H substituting for one Al atom at a depth of 2.7 Å in Al-terminated γ-TiAl(110), indices of the four-atom cell, H sits at the side of the vacancy, whose formation is included by rev-vdW-DF2 → vertical offset of H above the highest atoms of the clean substrate -2.78 angstrom, distance of H from the ideal lattice position 1.45 angstrom, shortest d(H–Ti) 2.02 angstrom, net Bader charge of H -0.58 e, largest atomic displacement in the host lattice 0.13 angstrom
decomposition of surface-bound CH3CH2OH to surface-bound CH2CH2OH and H on Mo(110) with 10.7 coadsorbed O atoms per nm², surface cell area 1.12 nm² by harmonic transition-state theory on optB88-vdW//rev-vdW-DF2 (remark: the same calculation in rev-vdW-DF2 missed its lab check on clean surfaces' barriers; the layer has a lower arrangement that the search missed; the layer rearranges into a higher form than its reference, and a lower one may exist; any barrier to entering the layer is left out) → log10 of the unblocked reaction probability per gas-surface encounter at 300 °C (no blocking by the layer) -3.4
Ga at the coincidence interface of Cu(111) with Si-terminated 3C-SiC(111), one solute atom per 0.72 nm², matched at 13:9 surface cells, rotated by 13.9°, SiC strained by -1.4% and -1.4% by r2SCAN (remark: not checked against measurements; an idealized interface, with no sites tried inside the SiC; the conductor would break within itself first; includes a transfer of charge that parted faces wouldn't have) → E_seg,FS (solute, bulk Cu substitutional site to SiC fracture surface, negative if bound) -1.04 eV
monoclinic ZrO2 in P21/c, C on O's site next to F on O's site, charge 0, spin 1/2, on the O site with 4 Zr at a mean 2.21 Å and the O site with 3 Zr at a mean 2.09 Å, about C1 symmetry, nucleus: O with 4 Zr at 2.14 to 2.30 Å, 2.75 Å from the atom with the most spin by PBEsol on HSE06 geometries (remark: this charge is never the stable one) → isotropic ¹⁷O hyperfine constant A_iso -10.6 MHz, anisotropic ¹⁷O hyperfine coupling constant b (A∥ = a + 2b) -7.03 MHz, net unpaired spin inside the atomic Voronoi polyhedron 0.048 electrons